Q: What does HSE06 hybrid DFT give for the (100) face of Cs4 O4 Rh1 (I4/m, tetragonal) (12.9-Å-thick slab) (remark: not the ground state)?
A: The ionization potential is 2.82 eV.

Task: estimate the HSE06 hybrid DFT result for As incorporated on the Ge sublattice (As_Ge) (site 5 of 8) in ordered Sn₀.₁₈₇₅Si₀.₃₁₂₅Ge₀.₅ (R3m, rhombohedral) (site fraction 1/24).
Answer: density of states within about 0.4 eV of the Fermi level 0.111 states/eV per atom

Q: What does r2SCAN+rVV10 give for Al2 Ni1 Ti1 (Cmcm, orthorhombic)?
A: The energy of formation is -0.54 eV per atom.

Q: What does PET-OMat-S (machine-learned potential) give for C1 Hf2 N2 Nb2 (Imm2, orthorhombic)?
A: The volume is 13.0 Å³ per atom.

Q: What does r2SCAN+rVV10 give for the (112̄0) face of Pd1 Te1 (R3m, rhombohedral) (22.1-Å-thick slab)?
A: The work function is 4.96 eV.

Q: What does GGA-PBEsol give for a neutral K-on-Rb antisite (next to 4 Bi, 1 Cs, 3 K and 3 Rb) in CsRb3K2Bi2 (P3m1) (32-atom cell, from the pure elements)?
A: The defect formation energy is -0.01 eV.

Q: What does GGA-PBEsol give for the (112̄0) face of Au2 Ga2 La1 Zn1 (P3̄m1, trigonal) (8.8-Å-thick slab)?
A: The density of states within about 0.2 eV of the Fermi level is 0.665 states/eV per atom.

Q: What does HSE06 hybrid DFT give for the (010) face of Fe2 Ni4 Pt1 (Cm, monoclinic) (6.4-Å-thick slab)?
A: The density of states within about 0.2 eV of the Fermi level is 0.207 states/eV per atom, the spin polarisation near the Fermi level is 16.49 % and the largest spin moment on one atom is 3.446 μB.